Computed values

GGA-PBEsol predicts that BaSr4Zn2HfN6 (P4/nmm) has a net moment of 0.00 μB per atom.